Calculated properties

Ba₂Mg(BO₃)₂ [R3̄m, rhombohedral], Dy-for-Ba substitution by r2SCAN with HSE06 band edges (remark: 4f levels left out) -> (+1/0) donor level above the valence band 4.59 eV, (+1/0) donor level below the conduction band 2.02 eV, (0/-1) acceptor level above the valence band 5.37 eV, (0/-1) acceptor level below the conduction band 1.23 eV, (-1/-2) double acceptor level above the valence band 6.31 eV, (-1/-2) double acceptor level below the conduction band 0.29 eV
fluorite-type calcium fluoride [Fm3̄m, cubic], migration of the S interstitial, charge state +2 by DFT-HSE06 -> E_mig for 3D diffusion 1.03 eV
Nb6O [C2/m], (001) surface, ending in 2 Nb over Nb by DFT-r2SCAN -> E_vac − EF 4.50 eV
ZnTaO₃ [P1̄, triclinic], (001) surface, top layer O, then TaO, from the bulk band edges by DFT-r2SCAN -> electron affinity 4.19 eV